First-principles data

Within r2SCAN, Cl substituting for Ni at the coincidence interface of Si-terminated NiSi2(111) with O-terminated α-quartz SiO2(0001) (one solute atom per 0.88 nm², matched at 7:4 surface cells, rotated by 19.1°, SiO2 strained by 2.4% and 2.4%) (remark: not checked against measurements; an idealized interface, with no sites tried inside the SiO2; the partner has distorted; a lower, rearranged form isn't counted; the conductor would break within itself first; the bare oxygen-rich face may have a lower form) is found to have a bulk-to-free-surface segregation energy of a substitutional solute, bulk NiSi$_{2}$ to NiSi$_{2}$ fracture surface (negative ⇒ segregation favoured) of -7.25 eV.